Simulation summary

- hexagonal GdUH2I4 [P-6m2, no. 187]: r2SCAN+rVV10 absolute difference between majority- and minority-spin VBM energies 2.21 eV, width of the fully spin-polarized energy window above the CBM 0.14 eV
- triclinic Ti2(SO4)3 (dititanium trisulfate) [P-1, no. 2]: r2SCAN+U absolute difference between majority- and minority-spin VBM energies 2.48 eV, width of the fully spin-polarized energy window above the CBM 0.66 eV
- monoclinic RbK2AgF6 [P21/c, no. 14]: r2SCAN meta-GGA absolute difference between majority- and minority-spin VBM energies 1.00 eV, width of the fully spin-polarized energy window above the CBM 4.28 eV
- monoclinic Cs2La2PaS6 [C2/m, no. 12]: r2SCAN+rVV10 absolute difference between majority- and minority-spin VBM energies 2.30 eV, width of the fully spin-polarized energy window above the CBM 0.07 eV
- CrSnIrO6 [P42nm]: r2SCAN+U absolute difference between majority- and minority-spin VBM energies 0.03 eV, width of the fully spin-polarized energy window above the CBM 2.37 eV
- orthorhombic ZnCo3F8 [C222, no. 21]: r2SCAN+U absolute difference between majority- and minority-spin VBM energies 0.13 eV, width of the fully spin-polarized energy window above the CBM 0.05 eV
- PbInPuBr6 [P-31c]: r2SCAN+U absolute difference between majority- and minority-spin VBM energies 0.23 eV, width of the fully spin-polarized energy window above the CBM 1.62 eV
- monoclinic Bi2MgVO6 [P21/c, no. 14]: r2SCAN+U absolute difference between majority- and minority-spin VBM energies 0.76 eV, width of the fully spin-polarized energy window above the CBM 0.67 eV